Calculated properties

Calculations on Ga2TiS4 [P-3m1] with r2SCAN+rVV10 yield a bulk modulus of 42 GPa.

With r2SCAN meta-GGA, we obtain for SrSc4Pd5 [P4/mmm] a bulk modulus of 96 GPa.